r2SCAN+U gives Cu1 Mn1 Ni1 O4 (P4_122) a net magnetic moment μ of 0.57 μ_B/atom.
r2SCAN predicts that LaGaTe2 (R-3m) has a net magnetic moment μ of 0.00 μ_B/atom.
r2SCAN+U gives CrSO4·3H2O (Cc) a net magnetic moment μ of 0.00 μ_B/atom.
r2SCAN predicts that Be2 Ca1 P2 (P-3m1) has a net magnetic moment μ of 0.00 μ_B/atom.
r2SCAN gives Hg4SeS3 (P-43m) a net magnetic moment μ of 0.00 μ_B/atom.
r2SCAN predicts that Al2 Co1 Os1 (P4/mmm) has a net magnetic moment μ of 0.00 μ_B/atom.
r2SCAN predicts that Cu1 Pd6 Sc1 (Fm-3m) has a net magnetic moment μ of 0.00 μ_B/atom.
r2SCAN gives Gd1 In1 O3 (P6_3cm) (remark: the magnetic order is undecided) a net magnetic moment μ of 0.47 μ_B/atom.
r2SCAN gives KAg7(P2O7)4 (C2) a net magnetic moment μ of 0.00 μ_B/atom.
HSE06 predicts that clinopyroxene SrCoGe2O6 has a net magnetic moment μ of 0.00 μ_B/atom.
r2SCAN gives Hg1 La2 O2 S2 (P4_2/nmc) a net magnetic moment μ of 0.00 μ_B/atom.
optB86b-vdW predicts that Au2 Pd1 Te6 (P-31m) has a net magnetic moment μ of 0.00 μ_B/atom.
r2SCAN predicts that Al1 Mg1 Sc3 (Cmcm) has a net magnetic moment μ of 0.20 μ_B/atom.
r2SCAN+rVV10 gives Cd2 S3 Zn1 (Cmc2_1) a net magnetic moment μ of 0.00 μ_B/atom.
r2SCAN+U gives Mn8 O48 Sb1 Te8 Y7 (P-1) (remark: the magnetic order is undecided) a net magnetic moment μ of 0.00 μ_B/atom.
r2SCAN gives Ge15 Hf24 Zn1 (Imm2) a net magnetic moment μ of 0.00 μ_B/atom.